Computed values

[r2SCAN ΔSCF on HSE06 geometries] HfO₂ on InGaZn₄O₇ (both amorphous), O atom (bonded to 1 H at 0.99 Å, 1 Zn at 2.01 Å and 1 In at 2.10 Å; bonded to the added H; 5.0 Å into the amorphous InGaZn4O7 from the interface) at Hf on Zn's site with added H (charge +3; 3.5 Å into the amorphous InGaZn4O7 from the interface) in a stack (remark: atoms' shifts narrowly missed their lab check; one small model of the interface; includes a wider rearrangement of the stack): O 1s BE shift (reference: mean peak position inside the amorphous InGaZn₄O₇, defect absent) = 1.27 eV
[DD-RSH-CAM] Al8SbAs7 [F-43m], Ag on Al's site, an ordered alloy, on the 16e site with 4 As neighbours at a mean 2.48 Å: minimum Ag–As interatomic distance in charge state 0 = 2.56 Å, off-center displacement of Ag (charge state 0) = 0.03 Å, minimum Ag–As interatomic distance in charge state -1 = 2.57 Å, off-center displacement of Ag (charge state -1) = 0.02 Å, minimum Ag–As interatomic distance in charge state -2 = 2.56 Å, off-center displacement of Ag (charge state -2) = 0.04 Å
[HSE06 on r2SCAN geometries] GaP [F-43m], interstitial Ni at the core of the 90° Shockley partial dislocation with P core atoms, Burgers vector 1/6⟨112⟩, line along ⟨110⟩, glide plane (111), core structure: glide set, with the double-period reconstruction, one defect per 15.4 Å of line (remark: not checked against measurements; includes the potential of a charged line, which depends on the cell): charge transition level ε(0/-2) at the dislocation core, relative to the bulk VBM = 0.94 eV
[harmonic transition-state theory on optB88-vdW//rev-vdW-DF2] reaction Mo(CH2CHCH2)Cp(CO)2* → Mo(CH2CHCH2)Cp(CO)* + CO* on Mo(321) precovered with 1.8 (Cp) per nm², in-plane cell area 1.67 nm² (remark: the same calculation in rev-vdW-DF2 missed its lab check on clean surfaces' barriers; an adsorbate's ring lies on the surface, and has nearly left its metal; it may split as it lands; may be too fast, as any rise to the separated fragments isn't counted): log10(k_f/s⁻¹) at 200 °C = 8.6, log10(k_f/s⁻¹) at 300 °C = 9.4, log10(k_f/s⁻¹) at 400 °C = 10.0